Calculated properties

1. wurtzite AlN [P63mc], C substituting for N, 1 in 18: DFT-r2SCAN largest spin moment on one atom 0.313 μB
2. Al$_6$Co [Immm]: DFT-PBE lattice constant a 2.818 Å, lattice constant b 3.764 Å, lattice constant c 19.67 Å, density 3.515 g/cm³, mean distance to the nearest neighbour 2.642 Å, shortest distance between two atoms 2.489 Å
3. CN$_3$Zr$_4$ [Cmmm], S atom occupying a N lattice site (site 2 of 2), 1 out of 12: DFT-PBE substitution energy 1.87 eV
4. half-Heusler BiLuPt (110) surface [F$\bar{4}$3m], 4.6 Å thin film: DFT (LDA) surface energy 1.23 J/m²